Computed values

| crystal | symmetry | system | method | result |
|---|---|---|---|---|
| tetragonal Ag2 Al1 Cu1 | P4mm | - | PBEsol | volume 14.8 Å³/atom |
| cubic Cr6 N2 Pd1 Pt1 | Fm3̄m | +6.75% shear strain between [001] and [110] | PBEsol+DMFT | largest lasting moment of a d shell in the paramagnet 1.085 μB; largest instantaneous moment of a d shell 2.320 μB; mass enhancement of the quasiparticles 2.173 |